Calculated properties

Q: What does PET-OMat-S+D3(BJ) (machine-learned potential) give for InGa2N3 [P3m1]?
A: The stiffness matrix element C44 is 71.35 GPa, the Poisson's ratio (Voigt–Reuss–Hill average) is 0.268, the Vickers hardness H$_V$ from an empirical formula is 12.58 GPa, the isotropic aggregate V$_P$ is 6.426 km/s, the polycrystalline shear wave velocity is 3.619 km/s and the Debye temperature Θ$_D$ from the average sound velocity is 511.2 K.